At the r2SCAN level, GdBiO4 (No. 15) (calculated at 600 K) shows an a-axis lattice thermal conductivity of a single 100 nm grain of 2.4 W/mK, an intragranular κ_lat along the b axis (grain size 100 nm) of 1.6 W/mK and a lattice contribution to the thermal conductivity along c within one grain of size 100 nm of 2.2 W/mK.
At the r2SCAN level, MgCdSi2As4 (No. 82) (calculated at 300 K) shows an a-axis lattice thermal conductivity of a single 100 nm grain of 4.2 W/mK, an intragranular κ_lat along the b axis (grain size 100 nm) of 4.2 W/mK and a lattice contribution to the thermal conductivity along c within one grain of size 100 nm of 3.3 W/mK.
At the r2SCAN level, Cd2BeO3 (No. 36) (calculated at 300 K) shows an a-axis lattice thermal conductivity of a single 100 nm grain of 2.8 W/mK, an intragranular κ_lat along the b axis (grain size 100 nm) of 3.1 W/mK and a lattice contribution to the thermal conductivity along c within one grain of size 100 nm of 4.3 W/mK.
According to r2SCAN, monoclinic zirconia (calculated at 600 K) has an a-axis lattice thermal conductivity of a single 100 nm grain of 4.2 W/mK, an intragranular κ_lat along the b axis (grain size 100 nm) of 5.1 W/mK and a lattice contribution to the thermal conductivity along c within one grain of size 100 nm of 4.0 W/mK.
At the r2SCAN+rVV10 level, AgSn2As3 (No. 9) (calculated at 300 K) (remark: metallic, and in good metals electrons carry most of the heat; the lattice part leaves out scattering by electrons, so may be too high) shows an a-axis lattice thermal conductivity of a single 100 nm grain of 1.7 W/mK, an intragranular κ_lat along the b axis (grain size 100 nm) of 1.6 W/mK and a lattice contribution to the thermal conductivity along c within one grain of size 100 nm of 1.9 W/mK.
According to r2SCAN, NbBO4 (I41/amd) (at 300 K) has an a-axis lattice thermal conductivity of a single 100 nm grain of 17 W/mK, an intragranular κ_lat along the b axis (grain size 100 nm) of 17 W/mK and a lattice contribution to the thermal conductivity along c within one grain of size 100 nm of 21 W/mK.
According to r2SCAN, Mg2AlTaN4 (No. 31) (calculated at 600 K) has an a-axis lattice thermal conductivity of a single 100 nm grain of 11 W/mK, an intragranular κ_lat along the b axis (grain size 100 nm) of 7.3 W/mK and a lattice contribution to the thermal conductivity along c within one grain of size 100 nm of 11 W/mK.
According to r2SCAN, calcium thioaluminate (CaAl2S4) (No. 62) (calculated at 300 K) has an a-axis lattice thermal conductivity of a single 100 nm grain of 2.0 W/mK, an intragranular κ_lat along the b axis (grain size 100 nm) of 2.8 W/mK and a lattice contribution to the thermal conductivity along c within one grain of size 100 nm of 3.1 W/mK.